DFT results

With r²SCAN+rVV10, we obtain for Sr2Ag2BiAs (Pmmn) a crystallographic density Dx of 6.92 g/cm³, a decomposition energy (negative if stable) of 16 meV atom⁻¹, a cohesive energy Ec of 3.43 eV atom⁻¹ and a N(EF) of 0.00 per eV per atom. With r²SCAN, we obtain for cubic Mo₃Fe₃CH₂ (Fd3̄m, cubic) a crystallographic density Dx of 8.53 g/cm³, a decomposition energy (negative if stable) of 119 meV atom⁻¹, a cohesive energy Ec of 4.77 eV atom⁻¹ and a N(EF) of 0.51 per eV per atom. Calculations on rhombohedral barium carbide (R3̄m, rhombohedral) with r²SCAN yield a crystallographic density Dx of 4.68 g/cm³, a decomposition energy (negative if stable) of 421 meV atom⁻¹, a cohesive energy Ec of 5.47 eV atom⁻¹ and a N(EF) of 0.44 per eV per atom. In experiments on BaC2 (I4/mmm), the density is 3.9 g/cm³ (X-ray density). With r²SCAN, we obtain for FeIn2Si (P4/nmm) a crystallographic density Dx of 7.14 g/cm³, a cohesive energy Ec of 3.59 eV atom⁻¹ and a N(EF) of 0.34 per eV per atom. Calculations on Ba4Hf3Ta8O23 (P-3m1) with r²SCAN yield a crystallographic density Dx of 9.57 g/cm³, a decomposition energy (negative if stable) of 51 meV atom⁻¹ and a cohesive energy Ec of 7.24 eV atom⁻¹. With r²SCAN+rVV10, we obtain for beta-SbO2 (C2/c) (no spin) a crystallographic density Dx of 6.72 g/cm³ and a cohesive energy Ec of 4.40 eV atom⁻¹. As measured, SbO2 (cervantite, Pna21) has a density of 6.5 g/cm³ (typical value for natural mineral). As measured, SbO2 (phase not stated) has a cohesive energy of 4.1853 eV per atom (0 K). Calculations on MgBeH4 (Cmcm) with r²SCAN yield a crystallographic density Dx of 1.16 g/cm³, a decomposition energy (negative if stable) of 13 meV atom⁻¹ and a cohesive energy Ec of 2.64 eV atom⁻¹. Calculations on OsSb2O7 (Cmmm) with r²SCAN+rVV10 yield a crystallographic density Dx of 6.76 g/cm³, a decomposition energy (negative if stable) of 185 meV atom⁻¹, a cohesive energy Ec of 4.62 eV atom⁻¹ and a N(EF) of 0.10 per eV per atom. Calculations on orthorhombic Cl2 Cr1 H1 O1 (Fddd, orthorhombic) with r²SCAN+U yield a crystallographic density Dx of 2.67 g/cm³ and a decomposition energy (negative if stable) of 33 meV atom⁻¹. With r²SCAN+rVV10, we obtain for rhombohedral As1 Cr1 F1 Mn1 (R3̄m, rhombohedral) a crystallographic density Dx of 5.34 g/cm³, a decomposition energy (negative if stable) of 222 meV atom⁻¹, a cohesive energy Ec of 3.88 eV atom⁻¹ and a N(EF) of 0.54 per eV per atom. With r²SCAN, we obtain for VCo12Ni10B6 (Fm-3m) a crystallographic density Dx of 8.39 g/cm³, a cohesive energy Ec of 5.12 eV atom⁻¹ and a N(EF) of 1.059 per eV per atom. With r²SCAN+rVV10, we obtain for monoclinic Au1 Br3 Rb1 (C2/m, monoclinic) a crystallographic density Dx of 5.35 g/cm³, a decomposition energy (negative if stable) of -6 meV atom⁻¹ and a cohesive energy Ec of 2.78 eV atom⁻¹.